Calculated properties

Task: estimate the r2SCAN meta-GGA result for CsIO3 [R3m, rhombohedral].
Answer: electrons per atom (filled shells, Cs 5p) 6.0, band centre from the valence band top (filled shells, Cs 5p) -6.14 eV, electrons per atom (filled shells, I 5p) 2.3, band centre from the valence band top (filled shells, I 5p) -4.78 eV, electrons per atom (filled shells, O 2p) 5.0 and band centre from the valence band top (filled shells, O 2p) -1.97 eV

Task: estimate the r2SCAN meta-GGA result for Ag15In4Sb [P4/mmm].
Answer: states at the Fermi level 0.27 per eV per atom

Task: estimate the r2SCAN meta-GGA result for Cu2Ge2AsP3 [C2].
Answer: energy of formation -0.07 eV per atom

Task: estimate the r2SCAN+rVV10 result for CsK4CuSb2 [R-3m, rhombohedral].
Answer: field gradient Vzz (Cs) 0.032 ×10²¹ V/m², field gradient's asymmetry (Cs) 0.00, quadrupole coupling size (Cs) 0.0027 MHz, highest NQR line (Cs) 0.0006 MHz, field gradient Vzz (Cu) -8.01 ×10²¹ V/m² and field gradient's asymmetry (Cu) 0.00

Q: What does r2SCAN meta-GGA give for ZnIrF6 [R-3, rhombohedral]?
A: The mean electron mass is 19.00 electron masses.

Q: What does r2SCAN meta-GGA give for Hf(SO4)2 [Pnma, orthorhombic]?
A: The hole mass (along b) is 4.3 m_e, the hole mass (along a) is 12 m_e and the hole mass (along c) is 18 m_e.

Task: estimate the r2SCAN+rVV10 shifted to the HSE06 gap result for NaSr2SbBr8 [P2/m, monoclinic].
Answer: onset of direct absorption at 1 per μm 3.33 eV, computed onset above band gap 0.01 eV, onset of direct absorption at 10 per μm 3.64 eV, direct absorption at 589 nm 0.00 per μm and efficiency of an ideal solar cell 0.5 μm thick by direct absorption 2.1 %

Q: What does r2SCAN+U give for CoFe2PaO6 [Pc, monoclinic]?
A: The sizes of spin moments (with spin-orbit coupling, Co) is 2.57 μB and the net spin moment (with spin-orbit coupling) is 2.00 μB per formula unit.

Q: What does r2SCAN meta-GGA give for ScRh2Sb2 [Pmmn, orthorhombic]?
A: The colour CIELAB (L*) is 74, the colour CIELAB (a*) is 3, the colour CIELAB (b*) is 5 and the colour CIELAB (C*) is 6.

Task: estimate the r2SCAN meta-GGA result for GaTi4Se4S4 [F-43m, cubic].
Answer: nearest neighbours (Ti–S) 2.37 Å and nearest neighbours (Ga–Se) 2.40 Å

Task: estimate the r2SCAN meta-GGA result for PrPtSb [P6_3mc, hexagonal].
Answer: states at the Fermi level 0.26 per eV per atom

Task: estimate the r2SCAN+rVV10 result for K2ThBr6 [P21/c].
Answer: distance to the next valence band 0.00 eV